First-principles data

Ba(BF4)2 (Pnn2)
functional: DFT-r2SCAN
formation energy: -3.44 eV per atom

Y4HfC9 (I4/mmm)
functional: DFT-r2SCAN
formation energy: -0.35 eV per atom

DyCo2SiB (P4/mmm)
functional: DFT-r2SCAN
formation energy: -0.59 eV per atom

Zr9O10 (C2)
functional: DFT-r2SCAN
formation energy: -3.00 eV per atom

TiV3Os3C2 (P63mc)
functional: DFT-r2SCAN
formation energy: -0.38 eV per atom

LaYScAlO6 (P42)
functional: DFT-r2SCAN
formation energy: -3.70 eV per atom

BiMgZnInO6 (R3)
functional: DFT-r2SCAN
formation energy: -1.69 eV per atom

InTe (Fm-3m)
functional: r²SCAN+rVV10
formation energy: -0.39 eV per atom
measured: InTe (I4/mcm): formation enthalpy = -17.2 kcal/mol (298 K)

Sc6Al2O (Fm-3m)
functional: BEEF-vdW
formation energy: -0.90 eV per atom

NH4NaLi2Lu3Be2F17 (R3)
functional: DFT-r2SCAN
formation energy: -3.21 eV per atom

Ti4Ta9V5Ge6C12 (P3m1)
functional: DFT-r2SCAN
formation energy: -0.68 eV per atom

Mn2Fe3B2 (I41/amd)
functional: DFT-r2SCAN
formation energy: -0.22 eV per atom

MnTiN2 (P4/mmm)
functional: DFT-r2SCAN
formation energy: -1.27 eV per atom

HfTi3Fe4Sb4 (Pm)
functional: DFT-r2SCAN
formation energy: -0.27 eV per atom

Ta3N (I4/mmm)
functional: DFT-r2SCAN
formation energy: -0.64 eV per atom

Ir2GaAl (P4/mmm)
functional: DFT-PBEsol
formation energy: -0.66 eV per atom

Be2HfF8 (P-4n2)
functional: DFT-r2SCAN
formation energy: -3.71 eV per atom

BaNb4O11 (P6322)
functional: DFT-r2SCAN
formation energy: -3.00 eV per atom

Na2AlSi3ON5 (Pc)
functional: DFT-r2SCAN
formation energy: -1.52 eV per atom

Ti2WB2 (Cmmm)
functional: DFT-r2SCAN
formation energy: -0.66 eV per atom

Hf18Mo8B3 (C2/m)
functional: DFT-r2SCAN
formation energy: -0.20 eV per atom

beta-W-type Nb3In
functional: DFT-r2SCAN
formation energy: -0.05 eV per atom

Hf2ReAl (P4/mmm)
functional: DFT-r2SCAN
formation energy: -0.48 eV per atom

BiScHf2O8 (P2)
functional: DFT-r2SCAN
formation energy: -2.95 eV per atom

Ta6C5 (P3112)
functional: DFT-r2SCAN
formation energy: -0.72 eV per atom

VW3C4 (P63/mmc)
functional: DFT-r2SCAN
formation energy: -0.23 eV per atom

Ti3TaN (Pm-3m)
functional: DFT-r2SCAN
formation energy: -0.80 eV per atom

TlInTeO6 (P321)
functional: DFT-r2SCAN
formation energy: -1.25 eV per atom

Mg2TiO4 (Cmmm)
functional: DFT-r2SCAN
formation energy: -3.11 eV per atom
measured: Mg2TiO4 (Fd-3m): formation enthalpy = -2164 kJ/mol (298 K)

Y5C2Te3 (P-6m2)
functional: r²SCAN+rVV10
formation energy: -1.20 eV per atom

Sc6CuSn2 (P-62m)
functional: r²SCAN+rVV10
formation energy: -0.50 eV per atom

Hf6BSb2 (P-62m)
functional: DFT-r2SCAN
formation energy: -0.57 eV per atom